crystal  system  functional  remark  result
NH3 adsorbed on Al/Cu-terminated η2-CuAl(001) (axes b < c < a)  -  optB88-vdW//rev-vdW-DF2  the same calculation in rev-vdW-DF2 missed its lab check on binding energies  harmonic Gibbs free energy of adsorption at 10 Pa and 200 °C 0.02 eV; harmonic Gibbs free energy of adsorption at 10 Pa and 300 °C 0.24 eV; harmonic Gibbs free energy of adsorption at 10 Pa and 400 °C 0.46 eV
adsorbed SiHCl₃ on Ni–Si-terminated NiSi(010) (lattice constants ordered b < a < c)  -  rev-vdW-DF2  this method missed its lab check on binding energies; some starts fell apart, so it may be short-lived  harmonic Gibbs free energy of adsorption at 10 Pa and 200 °C 0.26 eV; harmonic Gibbs free energy of adsorption at 10 Pa and 300 °C 0.52 eV; harmonic Gibbs free energy of adsorption at 10 Pa and 400 °C 0.78 eV
AlH2(iPr-amd) adsorbed on Al/Ni-terminated NiAl(110)  iPr-amd: N,N'-diisopropylacetamidinate  rev-vdW-DF2  this method missed its lab check on binding energies  harmonic Gibbs free energy of adsorption at 10 Pa and 400 °C -0.33 eV
cod adsorbed on Rh(100)  cod: 1,5-cyclooctadiene  r²SCAN+rVV10//rev-vdW-DF2  the same calculation in rev-vdW-DF2 missed its lab check on binding energies  harmonic Gibbs free energy of adsorption at 10 Pa and 200 °C -1.51 eV; harmonic Gibbs free energy of adsorption at 10 Pa and 300 °C -1.22 eV; harmonic Gibbs free energy of adsorption at 10 Pa and 400 °C -0.93 eV